First-principles data

Task: estimate the r2SCAN+rVV10 result for ZrCl₄ adsorbed on bare tetragonal SrTiO₃(001) with TiO₂ termination (coverage 0.83 per nm², intact) (remark: the real surface's reconstruction is left out).
Answer: deformation energy of the surface 3.62 eV, deformation energy of the adsorbate 5.94 eV, interaction energy of the deformed adsorbate and surface -15.02 eV, nonlocal dispersion term of the adsorption energy -0.72 eV, zero-point energy change on adsorption 0.05 eV and highest harmonic wavenumber of the adsorbate 476 cm-1

Q: What does ωB97M-V//ωB97X-D3(BJ) give for the gas-phase ligand exchange TaH3Cp2 + SiH2Cl2 → TaH2Cp2Cl + SiH3Cl?
A: The Eckart tunneling factor at the highest transition state (100 °C) is 1, the Eckart tunneling factor at the highest transition state (200 °C) is 1, the Eckart tunneling factor at the highest transition state (300 °C) is 1 and the Eckart tunneling factor at the highest transition state (400 °C) is 1.